Mg2ZrIn4Sn [I4/mmm] by r2SCAN => avg. Bader charge (Mg) 1.46 e, avg. Bader charge (Zr) 0.77 e, avg. Bader charge (In) -0.80 e, avg. Bader charge (Sn) -0.48 e
monoclinic calcium silver fluoride (Ca2Ag2F7) [#12] by r2SCAN => avg. Bader charge (Ag) 1.03 e, avg. Bader charge (Ca) 1.69 e, avg. Bader charge (F) -0.78 e
hexagonal Nb-Rh compound NbRh3 [#194] by r2SCAN => avg. Bader charge (Nb) 1.48 e, avg. Bader charge (Rh) -0.49 e
monoclinic lanthanum platinum germanide (La3Pt8Ge3) [#12] by r2SCAN => avg. Bader charge (La) 1.70 e, avg. Bader charge (Pt) -0.82 e, avg. Bader charge (Ge) 0.48 e
rhombohedral Zr5C3N2 [#166] by r2SCAN => avg. Bader charge (Zr) 2.03 e, avg. Bader charge (C) -2.12 e, avg. Bader charge (N) -1.89 e
LaAu2Ga2Sn [P-3m1] by r2SCAN => avg. Bader charge (La) 1.55 e, avg. Bader charge (Au) -1.06 e, avg. Bader charge (Ga) 0.12 e, avg. Bader charge (Sn) 0.32 e
ZrAuZn4 [P6/mmm] by r2SCAN => avg. Bader charge (Zr) 1.47 e, avg. Bader charge (Au) -0.94 e, avg. Bader charge (Zn) -0.13 e
monoclinic Sr-Mg-Pd compound Sr4Mg3Pd2 [#12] by r2SCAN => avg. Bader charge (Sr) 1.10 e, avg. Bader charge (Mg) 0.38 e, avg. Bader charge (Pd) -2.77 e
LaPt2Al3 [C2/m] by r2SCAN => avg. Bader charge (La) 1.59 e, avg. Bader charge (Pt) -3.28 e, avg. Bader charge (Al) 1.66 e
monoclinic C12H14AgN7O3 [#15] by r2SCAN+rVV10 => avg. Bader charge (Ag) 0.62 e, avg. Bader charge (C) 0.56 e, avg. Bader charge (O) -0.58 e, avg. Bader charge (N) -0.96 e, avg. Bader charge (H) 0.08 e
triclinic C14H12Cl2O2 [#2] by r2SCAN+rVV10 => avg. Bader charge (C) 0.15 e, avg. Bader charge (H) 0.07 e, avg. Bader charge (O) -1.17 e, avg. Bader charge (Cl) -0.28 e
cubic Sr-Pt-Tl compound SrPt4Tl [#216] by r2SCAN => avg. Bader charge (Sr) 1.41 e, avg. Bader charge (Pt) -0.47 e, avg. Bader charge (Tl) 0.46 e